Calculated properties

SrMg2As2 [I4/mmm, #139]
functional: r²SCAN
me*: 0.27 m_e

cobalt digermanide [I4/mcm, #140]
functional: mBEEF
density of electronic states g(E) within roughly 0.4 eV on either side of the Fermi level: 0.423 states/eV per atom

V2Cr2GaSnC2 [P-3m1, #164], (2,2) superlattice
functional: MS-B86bl
remark: doubtful: it includes the strain energy of another functional's geometry
enthalpy of formation: -0.21 eV atom⁻¹

TiNb [Pmmn, #59]
functional: MACE-MPA-0 (machine-learned potential)
enthalpy of formation: 0.04 eV atom⁻¹

TaNbPt2Se6Te2 [P3m1, #156], (2,2) superlattice
functional: rVV10
density of electronic states g(E) within roughly 0.4 eV on either side of the Fermi level: 0.402 states/eV per atom

Mg4Co2Zn3Cd3 [R-3m, #166], (2,2) superlattice
functional: PBEsol
remark: doubtful
largest single-site spin moment (m_max): 0.754 μB

KRbCu2C4 [P4/mmm, #123], (2,2) superlattice
functional: PBEsol
remark: doubtful
me*: 0.49 m_e

Ti2Mo2S5Se3 [Cm]
functional: LDA
remark: doubtful: it includes the strain energy of another functional's geometry
enthalpy of formation: -1.09 eV atom⁻¹

Ta6AgAu [P4/mmm, #123], (1,1) superlattice
functional: LDA
enthalpy of formation: 0.05 eV atom⁻¹

BaSrCaMgCd2Sb2As2 [Cm, #8], (1,1) superlattice
functional: r²SCAN
enthalpy of formation: -0.94 eV atom⁻¹

SrNiPtGe [P2/m], 1 + 1 superlattice
functional: AM05
theoretical bandgap: 0.00 eV

LaFeGe [P4/nmm, #129]
functional: r²SCAN+rVV10
average volume per atom: 20.2 Å3/atom

Cu2Sn [Pnma, #62]
functional: r²SCAN
density of electronic states g(E) within roughly 0.4 eV on either side of the Fermi level: 0.289 states/eV per atom

WPtRhCo [Ama2], 1 + 1 superlattice
functional: SevenNet-0 (machine-learned potential)
Debye temperature from elastic constants: 261.3 K

Sr2Li2BiSbTe6 [P-1], 2 + 2 superlattice
functional: PBEsol
me*: 0.18 m_e

Cd3Zn3S2Te4 [Pm, #6]
functional: PBEsol
enthalpy of formation: -0.43 eV atom⁻¹

ZnCoPd6 [P-6m2, #187], (1,1) superlattice
functional: PBEsol
density of electronic states g(E) within roughly 0.4 eV on either side of the Fermi level: 1.165 states/eV per atom
DOS spin polarization near EF: -37.83 %
ω_max(Γ) of the simulation cell: 245.2 cm⁻¹
largest single-site spin moment (m_max): 2.055 μB

BaSiGe [P2/m], 1 + 1 superlattice
functional: PBEsol
average volume per atom: 26.0 Å3/atom

Li2Au2SeS [Amm2, #38], (1,1) superlattice
functional: rSCAN
me*: 0.45 m_e

Fe2Ni5Pd5 [Pmmm, #47], (1,1) superlattice
functional: r²SCAN
net spin moment: 0.99 μ_B/atom

UCo2Ni2Sn [Imm2, #44], (1,1) superlattice
functional: PBEsol
density of electronic states g(E) within roughly 0.4 eV on either side of the Fermi level: 1.505 states/eV per atom

manganese disulfide [P-3m1, #164]
functional: rev-vdW-DF2
enthalpy of formation: -0.69 eV atom⁻¹
experiment: MnS2 (Pa-3): formation enthalpy = -223.9 kJ/mol (298 K)

ordered Mg0.5Zn0.5S [P3m1, #156], (3,3) superlattice
functional: HISS
harmonic average of the effective mass of holes over crystal directions: 0.637 m_e
arithmetic mean of the Voigt and Reuss shear moduli: 27.43 GPa
Young's modulus E in the Hill approximation: 72.83 GPa
Poisson's ratio (Hill): 0.328
longitudinal wave velocity of the polycrystalline aggregate: 5.934 km/s
transverse elastic wave velocity in the polycrystal: 3.005 km/s

Ir2GaGe [P21/c], 2 + 2 superlattice
functional: MS-B86bl
density of electronic states g(E) within roughly 0.4 eV on either side of the Fermi level: 0.300 states/eV per atom